DFT results

Crystal  Space group  Theory  Result  expt.
C<sub>14</sub>H<sub>15</sub>NO<sub>4</sub>  C2/c  r2SCAN+rVV10 shifted to the HSE06 gap  refractive index n (λ → ∞) 1.76; optical permittivity ε<sub>opt</sub> 3.09; n(589 nm) 1.80; zero-frequency electronic birefringence Δn(0) 0.345; double refraction for 589 nm light 0.388; Abbe number (ν<sub>d</sub>) 23  -
bismuth chromium protactinium oxide BiCrPaO<sub>6</sub>  P-31c  r2SCAN shifted to the HSE06 gap  refractive index n (λ → ∞) 2.47; optical permittivity ε<sub>opt</sub> 6.09; n(589 nm) 2.51; zero-frequency electronic birefringence Δn(0) 0.330; double refraction for 589 nm light 0.445; direct absorption onset at α = 1 μm⁻¹ 1.69 eV  -
lead hafnium vanadium oxide PbHfV<sub>2</sub>O<sub>8</sub>  P-3m1  r2SCAN shifted to the HSE06 gap  refractive index n (λ → ∞) 2.03; optical permittivity ε<sub>opt</sub> 4.12; n(589 nm) 2.09; zero-frequency electronic birefringence Δn(0) 0.092; double refraction for 589 nm light 0.089; Abbe number (ν<sub>d</sub>) 25  -
strontium yttrium scandium telluride SrYScTe<sub>4</sub>  P2/m  r2SCAN+rVV10 shifted to the HSE06 gap  refractive index n (λ → ∞) 2.79; optical permittivity ε<sub>opt</sub> 7.80; n(589 nm) 3.61; zero-frequency electronic birefringence Δn(0) 0.270; double refraction for 589 nm light 1.117; direct absorption onset at α = 1 μm⁻¹ 1.99 eV  -
C<sub>12</sub>H<sub>12</sub>ClNO<sub>3</sub>  P-1  r2SCAN+rVV10 shifted to the HSE06 gap  refractive index n (λ → ∞) 1.80; optical permittivity ε<sub>opt</sub> 3.26; n(589 nm) 1.88; zero-frequency electronic birefringence Δn(0) 0.511; double refraction for 589 nm light 0.640; Abbe number (ν<sub>d</sub>) 12  -
C<sub>12</sub>H<sub>20</sub>N<sub>12</sub>Na<sub>2</sub>NiO<sub>18</sub>  P-1  r2SCAN+rVV10 shifted to the HSE06 gap  refractive index n (λ → ∞) 1.61; optical permittivity ε<sub>opt</sub> 2.59; n(589 nm) 1.63; zero-frequency electronic birefringence Δn(0) 0.262; double refraction for 589 nm light 0.273; Abbe number (ν<sub>d</sub>) 63  -
FeBr<sub>2</sub> (iron(II) bromide)  C2/m  r2SCAN+U+rVV10 shifted to the HSE06 gap  refractive index n (λ → ∞) 2.02; optical permittivity ε<sub>opt</sub> 4.08; n(589 nm) 2.08; zero-frequency electronic birefringence Δn(0) 0.092; double refraction for 589 nm light 0.110; Abbe number (ν<sub>d</sub>) 22  -
LaPuCd2Sb2O2  P4mm  r2SCAN shifted to the HSE06 gap  refractive index n (λ → ∞) 3.24; optical permittivity ε<sub>opt</sub> 10.5; n(589 nm) 3.51; zero-frequency electronic birefringence Δn(0) 0.101; double refraction for 589 nm light 0.198; direct absorption onset at α = 1 μm⁻¹ 1.33 eV  -
Sb<sub>2</sub>OS<sub>2</sub> (antimony oxysulfide)  P4/nmm  r2SCAN+rVV10 shifted to the HSE06 gap  refractive index n (λ → ∞) 5.50; optical permittivity ε<sub>opt</sub> 30.3; n(589 nm) 2.74; zero-frequency electronic birefringence Δn(0) 3.211; double refraction for 589 nm light 0.668; direct absorption onset at α = 1 μm⁻¹ 0.47 eV  Sb2OS2 (kermesite, P-1): refractive index = 2.75 (at 589 nm, anisotropic crystal)
TlGeSbO<sub>4</sub>  P2<sub>1</sub>/m  r2SCAN+rVV10 shifted to the HSE06 gap  refractive index n (λ → ∞) 2.07; optical permittivity ε<sub>opt</sub> 4.29; n(589 nm) 2.15; zero-frequency electronic birefringence Δn(0) 0.071; double refraction for 589 nm light 0.092; Abbe number (ν<sub>d</sub>) 19  -
gadolinium molybdenum oxide GdMoO<sub>4</sub>  I4<sub>1</sub>/amd  r2SCAN+U shifted to the HSE06 gap  refractive index n (λ → ∞) 2.10; optical permittivity ε<sub>opt</sub> 4.40; n(589 nm) 2.18; zero-frequency electronic birefringence Δn(0) 0.178; double refraction for 589 nm light 0.179; direct absorption onset at α = 1 μm⁻¹ 2.84 eV  -
Ga<sub>2</sub>Te<sub>5</sub> (digallium pentatelluride)  I4/m  r2SCAN+rVV10 shifted to the HSE06 gap  refractive index n (λ → ∞) 3.63; optical permittivity ε<sub>opt</sub> 13.1; n(589 nm) 5.18; zero-frequency electronic birefringence Δn(0) 0.733; double refraction for 589 nm light 1.988; direct absorption onset at α = 1 μm⁻¹ 1.62 eV  -
gallium plutonium chloride GaPuCl<sub>5</sub>  C2/c  r2SCAN+rVV10 shifted to the HSE06 gap  refractive index n (λ → ∞) 2.35; optical permittivity ε<sub>opt</sub> 5.52; n(589 nm) 1.81; zero-frequency electronic birefringence Δn(0) 0.995; double refraction for 589 nm light 1.472; direct absorption onset at α = 1 μm⁻¹ 1.07 eV  -
K2Ca6Si4O15  P2/c  r2SCAN shifted to the HSE06 gap  refractive index n (λ → ∞) 1.68; optical permittivity ε<sub>opt</sub> 2.84; n(589 nm) 1.70; zero-frequency electronic birefringence Δn(0) 0.007; double refraction for 589 nm light 0.007; Abbe number (ν<sub>d</sub>) 62  -
Si<sub>5</sub>O(PO<sub>4</sub>)<sub>6</sub> (silicon oxide phosphate)  R-3  r2SCAN shifted to the HSE06 gap  refractive index n (λ → ∞) 1.55; optical permittivity ε<sub>opt</sub> 2.41; n(589 nm) 1.56; zero-frequency electronic birefringence Δn(0) 0.001; double refraction for 589 nm light 0.001; Abbe number (ν<sub>d</sub>) 95  -
Cu3ScO6  Cmmm  r2SCAN shifted to the HSE06 gap  refractive index n (λ → ∞) 3.14; optical permittivity ε<sub>opt</sub> 9.83; n(589 nm) 4.03; zero-frequency electronic birefringence Δn(0) 0.247; double refraction for 589 nm light 0.290; direct absorption onset at α = 1 μm⁻¹ 1.84 eV  -
Fr3MnH5  I4/mcm  r2SCAN+rVV10 shifted to the HSE06 gap  refractive index n (λ → ∞) 1.84; optical permittivity ε<sub>opt</sub> 3.38; n(589 nm) 1.90; zero-frequency electronic birefringence Δn(0) 0.017; double refraction for 589 nm light 0.022; Abbe number (ν<sub>d</sub>) 16  -
potassium calcium chloride K<sub>2</sub>Ca<sub>3</sub>Cl<sub>8</sub>  C2/m  r2SCAN+rVV10 shifted to the HSE06 gap  refractive index n (λ → ∞) 1.58; optical permittivity ε<sub>opt</sub> 2.51; n(589 nm) 1.60; zero-frequency electronic birefringence Δn(0) 0.009; double refraction for 589 nm light 0.010; Abbe number (ν<sub>d</sub>) 48  -
potassium manganese vanadium fluoride K<sub>2</sub>MnVF<sub>6</sub>  Fm-3m  r2SCAN+U shifted to the HSE06 gap  refractive index n (λ → ∞) 1.49; optical permittivity ε<sub>opt</sub> 2.23; n(589 nm) 1.51; Abbe number (ν<sub>d</sub>) 54; direct absorption onset at α = 1 μm⁻¹ 4.52 eV; calculated onset energy in excess of the band gap E<sub>g</sub> 1.30 eV  -
C<sub>4</sub>H<sub>6</sub>O<sub>4</sub>Zn  P2<sub>1</sub>/c  r2SCAN+rVV10 shifted to the HSE06 gap  refractive index n (λ → ∞) 1.55; optical permittivity ε<sub>opt</sub> 2.42; n(589 nm) 1.57; zero-frequency electronic birefringence Δn(0) 0.103; double refraction for 589 nm light 0.109; Abbe number (ν<sub>d</sub>) 61  -
strontium lead iodide Sr<sub>2</sub>PbI<sub>6</sub>  C2/m  r2SCAN+rVV10 shifted to the HSE06 gap  refractive index n (λ → ∞) 2.07; optical permittivity ε<sub>opt</sub> 4.26; n(589 nm) 2.16; zero-frequency electronic birefringence Δn(0) 0.039; double refraction for 589 nm light 0.048; Abbe number (ν<sub>d</sub>) 15  -
sodium strontium osmium oxide NaSr<sub>3</sub>OsO<sub>6</sub>  R-3c  r2SCAN shifted to the HSE06 gap  refractive index n (λ → ∞) 2.04; optical permittivity ε<sub>opt</sub> 4.15; n(589 nm) 2.14; zero-frequency electronic birefringence Δn(0) 0.009; double refraction for 589 nm light 0.023; Abbe number (ν<sub>d</sub>) 8.1  -
HgZnSe2  Pmn21  r2SCAN+rVV10 shifted to the HSE06 gap  refractive index n (λ → ∞) 2.86; optical permittivity ε<sub>opt</sub> 8.16; n(589 nm) 3.00; zero-frequency electronic birefringence Δn(0) 0.059; double refraction for 589 nm light 0.088; direct absorption onset at α = 1 μm⁻¹ 0.98 eV  -
yttrium indium sulfide YInS<sub>2</sub>  R3m  r2SCAN+rVV10 shifted to the HSE06 gap  refractive index n (λ → ∞) 2.77; optical permittivity ε<sub>opt</sub> 7.70; n(589 nm) 3.16; zero-frequency electronic birefringence Δn(0) 0.125; double refraction for 589 nm light 0.155; direct absorption onset at α = 1 μm⁻¹ 2.53 eV  -